Computed values

crystal, symmetry, system, theory, remark, E_surf [J m-2]
TiCo5Al4, P4/mmm, "(101) surface, 11.2 Å film", MACE-MPA-0 (machine-learned potential), -, 2.56
tetragonal Hf3 Ir1 Ru2 (1 1 0), "P4/mmm, No. 123", 9.2 Å thick film, r2SCAN+SOC, doubtful: it includes the strain energy of another functional's geometry, 2.09
cubic Ir1 V3 (1 1 0), "Fm-3m, No. 225", 8.4 Å thick film, PBEsol, -, 3.03
orthorhombic Al2 Fe3 (0 1 0), "Fdd2, No. 43", 12.3 Å thick film, HSE06, doubtful: it includes the strain energy of another functional's geometry, 1.75
orthorhombic Hf1 N5 Nb1 Zr3 (0 1 0), "Imm2, No. 44", 9.0 Å thick film, r2SCAN, -, 1.52
orthorhombic Cr1 Rh2 (0 1 0), "Cmcm, No. 63", 6.8 Å thick film, r2SCAN+rVV10, -, 3.36
orthorhombic Au1 C1 Zr2 (1 0 0), "Cmcm, No. 63", 4.9 Å thick film, PBEsol, -, 2.40
cubic Cu2 P1 (1 1 1), "Fm-3m, No. 225", 9.4 Å thick film, HSE06, doubtful: it includes the strain energy of another functional's geometry, 0.73